DFT results

Q: What does r2SCAN+rVV10 with HSE06 band edges + a hydrogenic model with r2SCAN's band mass give for interstitial silicon in rhombohedral Bi2Se3 (R-3m) (remark: a lower state may be missing; spin-orbit coupling matters here, and is left out; this method missed its lab check)?
A: The E(2+/+) - E_VBM is 0.80 eV, the E_CBM - E(2+/+) is 0.00 eV, the E(+/0) - E_VBM is 0.81 eV and the E_CBM - E(+/0) is 0.00 eV.